- unsupported 6-cation-layer (011) slab cleaved from ferroelectric o-ZrO2 (Pca21), polar axis c, with 3 H2O taken up on each face and 1 × (H⁺ taken off on the positive face and H⁺ added on the negative face) per 38 Å² cell: r2SCAN+rVV10 (remark: the same calculation in HSE06 missed its lab check; sensitive to the arrangement of H; the k-mesh can miss a band edge) IP (bulk VBM, P⁺ surface) 6.47 eV, depth of the bulk valence band maximum below the vacuum level of the negative polar face 6.18 eV